thallium nickel rhodium chloride (TlNiRhCl6) (space group P312, trigonal) was studied in r²SCAN+U+rVV10 shifted to the HSE06 gap, where its lowest photon energy with direct absorption coefficient α_dir ≥ 1 μm⁻¹ equals 3.27 eV, its theoretical blueshift of the absorption onset from the bandgap equals 0.15 eV, its lowest photon energy with direct absorption coefficient α_dir ≥ 10 μm⁻¹ equals 3.33 eV, its linear absorption coefficient (direct transitions, 589 nm) equals 0.00 per μm and its theoretical maximum power conversion efficiency of a 0.5 μm thick solar cell from direct absorption equals 2.3 %.
Within r²SCAN+rVV10 shifted to the HSE06 gap, PoCl3F (space group C2/m, monoclinic) is found to have a lowest photon energy with direct absorption coefficient α_dir ≥ 1 μm⁻¹ of 4.30 eV, a theoretical blueshift of the absorption onset from the bandgap of 0.35 eV, a lowest photon energy with direct absorption coefficient α_dir ≥ 10 μm⁻¹ of 4.66 eV, a linear absorption coefficient (direct transitions, 589 nm) of 0.00 per μm and a theoretical maximum power conversion efficiency of a 0.5 μm thick solar cell from direct absorption of 0.0 %.
Within r²SCAN+rVV10 shifted to the HSE06 gap, C11H14Ag2I3NS2 (space group P-1, triclinic) is found to have a lowest photon energy with direct absorption coefficient α_dir ≥ 1 μm⁻¹ of 3.09 eV, a theoretical blueshift of the absorption onset from the bandgap of 0.12 eV, a lowest photon energy with direct absorption coefficient α_dir ≥ 10 μm⁻¹ of 3.88 eV, a linear absorption coefficient (direct transitions, 589 nm) of 0.00 per μm and a theoretical maximum power conversion efficiency of a 0.5 μm thick solar cell from direct absorption of 3.6 %.
Sb4O5Cl2 (space group P21/c, monoclinic) was studied in r²SCAN+rVV10 shifted to the HSE06 gap, where its lowest photon energy with direct absorption coefficient α_dir ≥ 1 μm⁻¹ equals 3.98 eV, its theoretical blueshift of the absorption onset from the bandgap equals 0.46 eV, its lowest photon energy with direct absorption coefficient α_dir ≥ 10 μm⁻¹ equals 4.25 eV, its linear absorption coefficient (direct transitions, 589 nm) equals 0.00 per μm and its theoretical maximum power conversion efficiency of a 0.5 μm thick solar cell from direct absorption equals 0.0 %.
Within r²SCAN+rVV10 shifted to the HSE06 gap, Fr2TeBr4Cl2 (space group I4/mmm, tetragonal) is found to have a lowest photon energy with direct absorption coefficient α_dir ≥ 1 μm⁻¹ of 3.02 eV, a theoretical blueshift of the absorption onset from the bandgap of 0.36 eV, a lowest photon energy with direct absorption coefficient α_dir ≥ 10 μm⁻¹ of 3.09 eV, a linear absorption coefficient (direct transitions, 589 nm) of 0.00 per μm and a theoretical maximum power conversion efficiency of a 0.5 μm thick solar cell from direct absorption of 3.7 %.
potassium lead chromium chloride (K2PbCrCl6) (space group P-1, triclinic) was studied in r²SCAN+U+rVV10 shifted to the HSE06 gap, where its lowest photon energy with direct absorption coefficient α_dir ≥ 1 μm⁻¹ equals 2.94 eV, its theoretical blueshift of the absorption onset from the bandgap equals 0.16 eV, its lowest photon energy with direct absorption coefficient α_dir ≥ 10 μm⁻¹ equals 4.69 eV, its linear absorption coefficient (direct transitions, 589 nm) equals 0.00 per μm and its theoretical maximum power conversion efficiency of a 0.5 μm thick solar cell from direct absorption equals 2.2 %.
Within r²SCAN shifted to the HSE06 gap, SrAl2As2O7 (space group R32, rhombohedral) is found to have a lowest photon energy with direct absorption coefficient α_dir ≥ 1 μm⁻¹ of 5.71 eV, a theoretical blueshift of the absorption onset from the bandgap of 0.09 eV, a lowest photon energy with direct absorption coefficient α_dir ≥ 10 μm⁻¹ of 5.71 eV, a linear absorption coefficient (direct transitions, 589 nm) of 0.00 per μm and a theoretical maximum power conversion efficiency of a 0.5 μm thick solar cell from direct absorption of 0.0 %.
Within r²SCAN shifted to the HSE06 gap, AuAsO4 (space group I-4, tetragonal) is found to have a lowest photon energy with direct absorption coefficient α_dir ≥ 1 μm⁻¹ of 3.92 eV, a theoretical blueshift of the absorption onset from the bandgap of 0.19 eV, a lowest photon energy with direct absorption coefficient α_dir ≥ 10 μm⁻¹ of 3.92 eV, a linear absorption coefficient (direct transitions, 589 nm) of 0.00 per μm and a theoretical maximum power conversion efficiency of a 0.5 μm thick solar cell from direct absorption of 0.1 %.